First-principles data

Mg17Sr2 (P63/mmc) was studied in r²SCAN, where its mean phonon frequency (Sr) equals 86 cm-1 and its mean phonon frequency (Mg) equals 177 cm-1. Al2MgS6Te (C2/c) was studied in r²SCAN, where its rms displacement along one axis at 0 K (Mg) equals 0.062 Å, its rms displacement along one axis at 0 K (Al) equals 0.053 Å, its rms displacement along one axis at 0 K (Te) equals 0.040 Å and its rms displacement along one axis at 0 K (S) equals 0.055 Å. HfO8P2Sr (C2/m) was studied in r²SCAN, where its volume equals 13.9 Å³ per atom. Within r²SCAN, the Ca 2p core level of CaO6Ta2 (Pnma) (reference: calcium, in space group 225) is found to have a binding energy from the valence band top of 343.85 eV, a binding energy shift of -2.35 eV, an initial state part of the shift of -4.98 eV and a screening part of the shift of 2.63 eV. Within r2SCAN+rVV10, FIrSe2 (R3m) (600 K) is found to have a frequency below which heat is carried (50%) of 47 cm-1 and a frequency below which heat is carried (90%) of 132 cm-1. Within r²SCAN, AgF (P63/mmc) is found to have an energy of formation of -1.16 eV per atom. In experiments on AgF (Fm-3m), the formation enthalpy is -204.6 kJ/mol (298 K). Within r2SCAN and r2SCAN+rVV10, O6Pt2Sn (C2/m) is found to have a highest polar longitudinal frequency of 644 cm-1. InMoO4Zn (Imma) (300 K) was studied in r2SCAN+U, where its cubic forces at classical thermal displacements percent of harmonic equals 17, its four phonon percent of heat carrying phonons scattering equals 5 and its tunnelling percent of conductivity equals 1. Au2CaGe2 (I4/mmm) was studied in r²SCAN (remark: without LO-TO splitting), where its top optical phonon equals 251 cm⁻¹. Within r2SCAN+rVV10, MgSrTe2 (R-3m) is found to have an isochoric specific heat at 298 K of 0.264 J/(g K). Within r²SCAN, AgAlO8S2 (C2/m) is found to have an electron Frohlich coupling of 3.55, an electron polaron binding of 183 meV, an electron polaron mass of 1.4 m_e, a hole Frohlich coupling of 9.90 and a mean longitudinal polar phonon of 49 meV. Within r²SCAN, Bi5La3O12 (I-43m) (remark: signs depend on the cell's orientation) is found to have a second-harmonic coefficient (d14) of 4.02 pm/V. Within r²SCAN, ordered Mg0.5Zn0.5O (Pna21) is found to have a mean on site force constant (Mg) of 217 N/m, a mean on site force constant (Zn) of 178 N/m and a mean on site force constant (O) of 209 N/m. Within r2SCAN+rVV10, AgAlSe2 (P-4m2) (at 300 K) is found to have a frequency below which heat is carried (50%) of 69 cm-1 and a frequency below which heat is carried (90%) of 156 cm-1. Sm(HCO2)3 (R3m) was studied in r²SCAN, where its largest longitudinal e equals 0.37 C/m², its largest longitudinal d equals 5.1 pC/N, its largest shear d equals 9.9 pC/N, its size of hydrostatic d equals 2.2 pC/N, its largest longitudinal g equals 79.2 mV m/N and its largest thickness coupling k2 equals 1.8 %. Within r²SCAN, O2TeY2 (I4/mmm) (remark: has imaginary modes) is found to have a most imaginary phonon frequency of -37 cm-1, a highest phonon frequency of 594 cm-1 and a highest longitudinal phonon frequency at gamma of 566 cm-1. Ca2(CN2)F2 (P-3m1) was studied in r²SCAN (remark: without LO-TO splitting), where its top optical phonon equals 2151 cm⁻¹. Within r2SCAN + spin-orbit coupling, AgCuGeTe4Zn (I-4) (remark: The undoped crystal's own electrons and holes change the coefficient by 10 μV/K or more up to 10²⁰ per cm³ at 300 K, up to 10²⁰ at 600 K and up to 10²⁰ at 900 K, and the second set's often at heavier doping and lower temperature too. Those values, of which some even have their sign reversed, hang on the overlap, and on giving electrons and holes the same relaxation time. r2SCAN can close a real gap. HSE06 gives these bands a gap of 0.19 eV) is found to have a undoped conductivity over relaxation time (a, 300 K) of 10 ×10¹⁸ per Ω m s, a undoped conductivity over relaxation time (a, 600 K) of 12 ×10¹⁸ per Ω m s, a undoped conductivity over relaxation time (a, 900 K) of 16 ×10¹⁸ per Ω m s, a undoped conductivity over relaxation time (c, 300 K) of 8.5 ×10¹⁸ per Ω m s, a undoped conductivity over relaxation time (c, 600 K) of 9.9 ×10¹⁸ per Ω m s and a undoped conductivity over relaxation time (c, 900 K) of 12 ×10¹⁸ per Ω m s. BGeLaO5 stillwellite (P31) (600 K) was studied in r²SCAN, where its lattice thermal conductivity equals 2.1 W/(m K), its isotopically pure lattice thermal conductivity equals 2.2 W/(m K), its lattice thermal conductivity in 100 nm grains equals 1.9 W/(m K), its lattice thermal diffusivity equals 0.72 mm²/s, its isochoric heat capacity equals 2.98 MJ/(m³ K) and its heat capacity weighted anharmonic linewidth percent of frequency equals 4.4. GeO8Ti3 (C222) was studied in r²SCAN, where its mean on site force constant (Ti) equals 351 N/m, its mean on site force constant (Ge) equals 379 N/m and its mean on site force constant (O) equals 236 N/m. Within r2SCAN+U and HSE06, O4SnV (I41md) is found to have an elastic constant (C11) of 465 GPa, an elastic constant (C12) of 25.5 GPa, an elastic constant (C13) of 171 GPa, an elastic constant (C33) of 433 GPa, an elastic constant (C44) of 118 GPa and an elastic constant (C66) of 42.9 GPa. Nb2VO6 (P42/mnm) was studied in r2SCAN+U, where its percent change of axes for 1 percent of volume (a) equals 0.37 and its percent change of axes for 1 percent of volume (c) equals 0.26. The Hg 4f core level of Hg8In3Li2 (Cmmm) (reference: mercury, in space group 166) was studied in r²SCAN, where its binding energy from the Fermi level equals 100.05 eV, its binding energy shift equals 0.15 eV, its initial state part of the shift equals 0.17 eV and its screening part of the shift equals -0.02 eV. β-Nb2C (P-31m) was studied in r²SCAN, where its resistivity at 300 K (a) equals 42 μΩ cm and its resistivity at 300 K (c) equals 30 μΩ cm. In experiments on Nb2C (hcp, P63/mmc), the resistivity is 65 μΩ cm (298 K).